Simulation summary

HfO₂(1̄11) (monoclinic, clean surface), one impact of a neutral 25 eV C atom, perpendicular impact, aimed 0.80 Å laterally from an O atom 1.2 Å beneath the top and 1.59 Å from a Hf atom 1.2 Å beneath the top, 0 K slab, at the instant of greatest force on the projectile | r2SCAN molecular dynamics (remark: one trajectory, not a mean) | net force on the projectile: 44.1 eV/Å | projectile distance to the closest oxygen atom: 0.99 Å | signed depth of the projectile from the uppermost host atom (positive downward): 0.69 Å
rearranged form of bare β-Si3N4(0001), one impact of a neutral 50 eV Ar atom, incident along the normal, on a line that passes 0.67 Å from N 0.5 Å below the top and 1.64 Å from Si 0.9 Å below the top, slab at 0 K, at the moment of the greatest force on the projectile | r2SCAN molecular dynamics (remark: one trajectory, not a mean) | net force on the projectile: 24.6 eV/Å | projectile distance to the closest nitrogen atom: 1.62 Å | signed depth of the projectile from the uppermost host atom (positive downward): -0.88 Å | projectile's kinetic energy: 38.72 eV